First-principles data

When Sc2Ge2Se5 (P-3m1) is calculated with HSE, the calculated band gap is 1.19 eV. We ran GGA-PBE on MgCd2Te3 (P3m1) and found that its lowest optical phonon at the zone centre (negative if imaginary) is 27.37 cm⁻¹. We ran GGA-PBE on the Co-Cu-Al compound CoCuAl2 (No. 123) and found that its bulk modulus is 150 GPa. We ran LAK on LiFeHf2O6 (lithium iron hafnium oxide) (No. 38) (remark: not the ground state) and found that its calculated band gap is 1.21 eV. We ran GGA-PBE on FeCoB2 (iron cobalt boride) (No. 31) and found that its formation energy is -0.37 eV/atom. When LiSbHf2O6 (No. 121) (pressure: 2 GPa) is calculated with GGA-PBEsol, the hole mass (harmonic mean over directions) is 1.300 m_e. When Na2TaNbO6 (sodium tantalum niobium oxide) (No. 146) is calculated with MACE-MPA-0 (machine-learned potential), the elastic constant C44 is 47.47 GPa, the Poisson's ratio (Hill average) is 0.278, the longitudinal speed of sound in a polycrystal is 5.807 km/s, the transverse speed of sound in a polycrystal is 3.220 km/s and the elastic Debye temperature is 461.3 K. We ran PET-MAD-S 1.6 (machine-learned potential) on AlB2-type YB2 (No. 191) and found that its lowest optical phonon at the zone centre (negative if imaginary) is 322.9 cm⁻¹. When the Mg-Au-In compound Mg2AuIn (No. 25) ((010)-plane biaxial strain: -1%) is calculated with GGA-PBE, the calculated band gap is 0.00 eV. We ran SevenNet-l3i5 (machine-learned potential) on SrMg2F6 (strontium magnesium fluoride) (No. 164) and found that its volume is 12.5 Å³/atom. We ran r²SCAN on rutile NbO2 (P42/mnm) (at 12 GPa) and found that its change in volume is -4.179 %. We ran GGA-PBEsol on fluorite-type AuGa2 and found that its bulk modulus is 87 GPa. We ran TPSS on the Ir-Rh-Co compound IrRhCo2 (No. 8) (+2% [010] uniaxial strain, lateral dimensions fixed) and found that its density of states within about 0.2 eV of the Fermi level is 1.445 states/eV per atom, its mean Fermi velocity is 2.912 10⁵ m/s, its spin polarisation near the Fermi level is -7.28 % and its largest spin moment on one atom is 1.465 μB. We ran HSE on Bi2RuTiO6 (R3) and found that its calculated smallest direct gap is 1.720 eV. We ran GGA-PBEsol on Hg4SnSe4Te (No. 160) (at the lattice parameters of Cd4SnSe4Te) (remark: doubtful) and found that its density of states within about 0.2 eV of the Fermi level is 0.244 states/eV per atom. When InScN2 (indium scandium nitride) (No. 156) is calculated with GGA-PBEsol, the calculated band gap is 1.38 eV.